DFT results

formula & case & functional & remark & vertical emission energy if radiative (electron capture at charge -1) [eV] & vertical photoionization energy (electron release from charge -2) [eV] \\
\hline
baddeleyite-type HfO2 & N substitutional on O adjacent to an interstitial H atom, O site with Hf coordination number 4 and average bond distance 2.20 Å, supercell moment 1 μB for charge -1, 0 μB for charge -2, metastable atomic arrangement for charge -1 & HSE & one charge is never the lowest (negative U); the pair isn't bound at some charges; such energies were too low in their lab check & 0.86 & 4.54 \\